Calculated properties

α-cristobalite SiO2(101) surface with 4.9 single silanol groups per nm², band of the O-H stretch of weakly hydrogen-bonded OH bonded to Si (one mode per cell) at the reacting site before the step Al-O-H* + Hf(NMe2)4 → Al-O-Hf(NMe2)3* + HNMe2 (earlier: AlMe3 monomer binds at O-H and loses Me as CH4, then H2O replaces the grafted group's Me with OH, releasing CH4 (twice)), in-plane cell area of 1.6 nm² by DFT-PBEsol (remark: such values missed their lab check in r2SCAN+rVV10) => wave number (harmonic) 3654 1/cm